Simulation summary

Q: What does LAK on r²SCAN geometries give for bulk SiGe (F-43m) in which 1.56% of the silicon sites are occupied by lead (impurity density 3.7×10²⁰ cm⁻³) (neutral dopants arranged periodically in an ordered alloy, fixed undoped r2SCAN cell, without spin-orbit interaction) (remark: not checked against measurements)?
A: The ΔE_V on doping (host-core aligned) is 0.045 eV, the unfolded weight at the valence band edge E_v is 95 %, the Pb share of the VB edge is 2.9 %, the doping-induced conduction band edge shift (aligned at the host cores) is -0.002 eV, the band-unfolding weight of the CBM state is 97 % and the Pb-projected weight of the conduction-band edge is 0.9 %.

Task: estimate the HSE06 on r²SCAN geometries result for bulk ZnSe (F-43m) in which 3.12% of the zinc sites are occupied by lithium (impurity density 6.9×10²⁰ cm⁻³) (periodic charge-neutral doping, pristine r2SCAN lattice constants, SOC not included) (remark: not checked against measurements).
Answer: ΔE_V on doping (host-core aligned) 0.071 eV, unfolded weight at the valence band edge E_v 98 %, Li share of the VB edge 0.4 %, doping-induced conduction band edge shift (aligned at the host cores) 0.106 eV, band-unfolding weight of the CBM state 97 % and Li-projected weight of the conduction-band edge 0.3 %

Q: What does LAK on r²SCAN geometries give for InAlP2 (P-4m2) doped with cadmium to 6.8×10²⁰ cm⁻³ (6.25% of the indium sites) (neutral dopants arranged periodically in an ordered alloy, fixed undoped r2SCAN cell, without spin-orbit interaction) (remark: not checked against measurements)?
A: The ΔE_V on doping (host-core aligned) is 0.097 eV, the unfolded weight at the valence band edge E_v is 93 %, the Cd share of the VB edge is 3.5 %, the doping-induced conduction band edge shift (aligned at the host cores) is 0.060 eV, the band-unfolding weight of the CBM state is 99 % and the Cd-projected weight of the conduction-band edge is 1.4 %.

Q: What does HSE06 on r²SCAN geometries give for cubic SrTiO3 (Pm-3m) with a 2.08% F fraction on the O sublattice (1.0×10²¹ cm⁻³) (periodic charge-neutral doping, pristine r2SCAN lattice constants, SOC not included) (remark: not checked against measurements; forms that distort the whole host were lower)?
A: The ΔE_V on doping (host-core aligned) is -0.064 eV, the unfolded weight at the valence band edge E_v is 97 %, the F share of the VB edge is 0.1 %, the doping-induced conduction band edge shift (aligned at the host cores) is 0.045 eV, the band-unfolding weight of the CBM state is 99 % and the F-projected weight of the conduction-band edge is 0.0 %.

Task: estimate the r2SCAN result for InSb (F-43m) with O on 6.25% of the Sb sites (9.0×10²⁰ cm⁻³) (periodic array of neutral dopants, at the undoped r2SCAN+rVV10 lattice, no spin-orbit coupling) (remark: not checked against measurements; its carriers are neither clearly free nor bound).
Answer: ΔE_V on doping (host-core aligned) -0.148 eV, unfolded weight at the valence band edge E_v 78 % and O share of the VB edge 1.8 %

Task: estimate the TASK on r²SCAN geometries result for bulk InP (F-43m) in which 1.56% of the indium sites are occupied by thallium (impurity density 3.1×10²⁰ cm⁻³) (neutral dopants in a periodic supercell, lattice constants fixed at the undoped r2SCAN+rVV10 values, without SOC) (remark: not checked against measurements).
Answer: ΔE_V on doping (host-core aligned) 0.009 eV, unfolded weight at the valence band edge E_v 100 %, Tl share of the VB edge 0.5 %, doping-induced conduction band edge shift (aligned at the host cores) -0.049 eV, band-unfolding weight of the CBM state 93 % and Tl-projected weight of the conduction-band edge 4.9 %

Task: estimate the HSE06 on r²SCAN geometries result for SiGe (F-43m) with Pb on 1.56% of the Ge sites (3.7×10²⁰ cm⁻³) (ordered alloy, periodic array of neutral dopants, at the undoped r2SCAN lattice, no spin-orbit coupling) (remark: not checked against measurements).
Answer: ΔE_V on doping (host-core aligned) 0.028 eV, unfolded weight at the valence band edge E_v 98 %, Pb share of the VB edge 2.1 %, doping-induced conduction band edge shift (aligned at the host cores) -0.001 eV, band-unfolding weight of the CBM state 99 % and Pb-projected weight of the conduction-band edge 1.0 %

Task: estimate the TASK on r²SCAN geometries result for cubic BN (F-43m) with a 1.56% Ge fraction on the B sublattice (1.3×10²¹ cm⁻³) (periodic charge-neutral doping, pristine r2SCAN lattice constants, SOC not included) (remark: not checked against measurements).
Answer: ΔE_V on doping (host-core aligned) -0.037 eV, unfolded weight at the valence band edge E_v 99 %, Ge share of the VB edge 0.3 %, doping-induced conduction band edge shift (aligned at the host cores) -0.153 eV, band-unfolding weight of the CBM state 98 % and Ge-projected weight of the conduction-band edge 6.2 %

Task: estimate the LAK on r²SCAN geometries result for InAlP2, P-4m2 phase, with 6.25% of P replaced by S (1.4 × 10^21 cm^-3) (neutral dopants arranged periodically in an ordered alloy, fixed undoped r2SCAN cell, without spin-orbit interaction) (remark: not checked against measurements).
Answer: ΔE_V on doping (host-core aligned) -0.107 eV, unfolded weight at the valence band edge E_v 94 %, S share of the VB edge 1.8 %, doping-induced conduction band edge shift (aligned at the host cores) -0.072 eV, band-unfolding weight of the CBM state 88 % and S-projected weight of the conduction-band edge 4.6 %

Q: What does TASK on r²SCAN+rVV10 geometries give for 2H-MoSe2:Fe (P63/mmc, [Fe] = 6.7×10²⁰ cm⁻³, 4.17% of Mo sites) (bulk vdW solid, neutral dopant array, undoped-host lattice parameters from r2SCAN+rVV10, site point group mm2, SOC off) (remark: not checked against measurements; another form is close in energy, and other methods may prefer it)?
A: The ΔE_V on doping (host-core aligned) is 0.052 eV, the unfolded weight at the valence band edge E_v is 58 %, the Fe share of the VB edge is 6.0 %, the E_v(minority spin) − E_v(majority spin) is -0.077 eV, the doping-induced conduction band edge shift (aligned at the host cores) is -0.010 eV and the band-unfolding weight of the CBM state is 61 %.

Q: What does LAK on r²SCAN geometries give for bulk GaSb (F-43m) in which 1.56% of the antimony sites are occupied by selenium (impurity density 2.7×10²⁰ cm⁻³) (neutral dopants in a periodic supercell, lattice constants fixed at the undoped r2SCAN+rVV10 values, without SOC) (remark: not checked against measurements)?
A: The ΔE_V on doping (host-core aligned) is -0.037 eV, the unfolded weight at the valence band edge E_v is 98 % and the Se share of the VB edge is 0.5 %.

Task: estimate the LAK on r²SCAN geometries result for β-Ga2O3 (C2/m) with substitutional Ta_Ga at a concentration of 3.2×10²¹ cm⁻³ (8.33% of Ga sites) (uncharged dopants in a regular array, each next to 6 oxygen atoms, r2SCAN lattice as before doping, mirror-only site symmetry, SOC ignored) (remark: not checked against measurements; dopant states pin the Fermi level, so the carrier count is an estimate).
Answer: ΔE_V on doping (host-core aligned) -0.150 eV, unfolded weight at the valence band edge E_v 93 %, Ta share of the VB edge 0.2 %, E_v(minority spin) − E_v(majority spin) 0.007 eV, doping-induced conduction band edge shift (aligned at the host cores) 0.043 eV and band-unfolding weight of the CBM state 69 %

Q: What does r2SCAN give for SiGe (F-43m) with Zn on 3.12% of the Si sites (7.3×10²⁰ cm⁻³) (ordered alloy, periodic array of neutral dopants, at the undoped r2SCAN lattice, no spin-orbit coupling) (remark: not checked against measurements)?
A: The ΔE_V on doping (host-core aligned) is 0.258 eV, the unfolded weight at the valence band edge E_v is 83 %, the Zn share of the VB edge is 5.9 %, the doping-induced conduction band edge shift (aligned at the host cores) is 0.085 eV, the band-unfolding weight of the CBM state is 98 % and the Zn-projected weight of the conduction-band edge is 0.7 %.

Task: estimate the HSE06 on r²SCAN geometries result for GaAs (F-43m) with Hf on 6.25% of the Ga sites (1.4×10²¹ cm⁻³) (periodic array of neutral dopants, at the undoped r2SCAN lattice, no spin-orbit coupling) (remark: not checked against measurements).
Answer: ΔE_V on doping (host-core aligned) -0.222 eV, unfolded weight at the valence band edge E_v 90 %, Hf share of the VB edge 5.1 %, E_v(minority spin) − E_v(majority spin) 0.019 eV, doping-induced conduction band edge shift (aligned at the host cores) 0.117 eV and band-unfolding weight of the CBM state 90 %

Q: What does TASK on r²SCAN geometries give for selenium-doped In2O3 (Ia-3) with [Se_In] = 1.9×10²¹ cm⁻³ (6.25% of that sublattice) (dopants: neutral and periodic, site neighbors: 6 O, lattice: undoped r2SCAN, site symmetry: 1, SOC: off) (remark: not checked against measurements; another form is close in energy, and other methods may prefer it)?
A: The ΔE_V on doping (host-core aligned) is -0.046 eV, the unfolded weight at the valence band edge E_v is 73 %, the Se share of the VB edge is 0.3 %, the doping-induced conduction band edge shift (aligned at the host cores) is 0.184 eV, the band-unfolding weight of the CBM state is 76 % and the Se-projected weight of the conduction-band edge is 4.5 %.